Simulation summary

At the r²SCAN+rVV10 on rescaled r²SCAN geometries level, the F_i defect in TaN (P-6m2) (under 1 bar each of HF and H2, if no compound forms) (remark: not checked against measurements) shows a common logarithm of the equilibrium F-to-host atom ratio in solid solution at 100 °C of -54.3, a common logarithm of the equilibrium F-to-host atom ratio in solid solution at 400 °C of -32.6 and a common logarithm of the equilibrium F-to-host atom ratio in solid solution at 800 °C of -22.4.
At the PBEsol on rescaled r²SCAN geometries level, the F_i defect in Ni2Si (Pnma) (under 1 bar each of HF and H2, if no compound forms) (remark: not checked against measurements) shows a common logarithm of the equilibrium F-to-host atom ratio in solid solution at 100 °C of -59.4, a common logarithm of the equilibrium F-to-host atom ratio in solid solution at 400 °C of -35.0 and a common logarithm of the equilibrium F-to-host atom ratio in solid solution at 800 °C of -23.7.
At the r2SCAN level, F at a vacancy trap site in W (Im-3m) (vacancies in equilibrium, under 1 bar each of HF and H2, if no compound forms) (remark: not checked against measurements) shows a common logarithm of the equilibrium F-to-host atom ratio in solid solution at 100 °C of -70.7, a common logarithm of the equilibrium F-to-host atom ratio in solid solution at 400 °C of -40.6 and a common logarithm of the equilibrium F-to-host atom ratio in solid solution at 800 °C of -26.6.
At the r2SCAN level, the F_i defect in Ta2N (P-31m) (under 1 bar of F2, if no compound forms) (remark: not checked against measurements) shows a common logarithm of the equilibrium F-to-host atom ratio in solid solution at 800 °C of -3.0.